Computed values

Calculations on Cu2SnSiP4 (Fmm2) with r2SCAN yield an electronic density of states near the Fermi level (within about 0.4 eV) of 0.379 states/eV per atom and a relative energy E_rel (reference: I-4 ordering) of -8.732 meV/atom. With r2SCAN, we obtain for W5S6 (P-31c) an electronic density of states near the Fermi level (within about 0.4 eV) of 0.527 states/eV per atom. With SG4, we obtain for NiPd3Au3Al (C2) (remark: doubtful) an electronic density of states near the Fermi level (within about 0.4 eV) of 0.560 states/eV per atom. With optB88-vdW, we obtain for Au6Sn2Bi3Sb (Amm2) (uniaxial [001] strain of +1.6%) an electronic density of states near the Fermi level (within about 0.4 eV) of 0.426 states/eV per atom. With rVV10, we obtain for TaVW6S12Se4 (Imm2) an electronic density of states near the Fermi level (within about 0.4 eV) of 0.168 states/eV per atom, a spin polarization P close to the Fermi level of 3.43 % and a maximum local spin moment of 0.968 μB. With LDA, we obtain for In3HfRh8 (P3m1) an electronic density of states near the Fermi level (within about 0.4 eV) of 0.899 states/eV per atom. Calculations on NbPd6Cu (Amm2) with r2SCAN yield an electronic density of states near the Fermi level (within about 0.4 eV) of 0.694 states/eV per atom and a relative energy E_rel (reference: P4/mmm ordering) of 6.323 meV/atom. With PBEsol, we obtain for ScPtCo2 (P4/mmm) (spins up-down-up-down) an electronic density of states near the Fermi level (within about 0.4 eV) of 1.373 states/eV per atom, a maximum local spin moment of 0.947 μB and an E − E(parallel-spin start) of 40.38 meV per Co atom. Calculations on YRu4Si6 (I-42m) (-1.5% uniaxial strain along [110]) with rSCAN yield an electronic density of states near the Fermi level (within about 0.4 eV) of 0.345 states/eV per atom. With r2SCAN, we obtain for Mo4Cr3WMn4Ga4 (P-43m) (at the lattice parameters of Mo4Cr3WMn4Al4) (remark: doubtful) an electronic density of states near the Fermi level (within about 0.4 eV) of 0.626 states/eV per atom, a spin polarization P close to the Fermi level of 24.02 % and a maximum local spin moment of 3.476 μB. With r2SCAN, we obtain for Hf2Ni4ZnGa (P-3m1) an electronic density of states near the Fermi level (within about 0.4 eV) of 0.557 states/eV per atom. Calculations on L12 ScPd3 (Pm-3m) with HSE06 yield an electronic density of states near the Fermi level (within about 0.4 eV) of 0.407 states/eV per atom. Calculations on Ni5In2 (Cccm) (+3% biaxial strain in the (001) plane) with PBEsol yield an electronic density of states near the Fermi level (within about 0.4 eV) of 1.101 states/eV per atom, a total energy per atom referenced to zero strain of 18.97 meV/atom and an average in-plane normal stress (+ tensile, − compressive) of 7.299 GPa. With PBEsol, we obtain for TiCuAgF8 (P3m1) (at 12 GPa) (remark: doubtful) an electronic density of states near the Fermi level (within about 0.4 eV) of 0.557 states/eV per atom and a maximum local spin moment of 0.160 μB. Calculations on TiNiAl4 (I212121) with r2SCAN yield an electronic density of states near the Fermi level (within about 0.4 eV) of 0.485 states/eV per atom and a relative energy E_rel (reference: F222 ordering) of -65.31 meV/atom. With HSE06, we obtain for TaGe2 (Pnma) (on the lattice of MoGe2) an electronic density of states near the Fermi level (within about 0.4 eV) of 0.363 states/eV per atom.